Simulation summary

Mg4O7Zn3 (space group #8)
functional: SevenNet-l3i5 (machine-learned potential)
shear modulus (VRH average): 79.48 GPa
VRH Young's modulus: 204.1 GPa
Poisson's ratio (Voigt–Reuss–Hill average): 0.284
aggregate compressional wave velocity VP: 7.359 km s⁻¹
polycrystalline shear wave velocity: 4.041 km s⁻¹
θD from the mean sound velocity: 625.1 K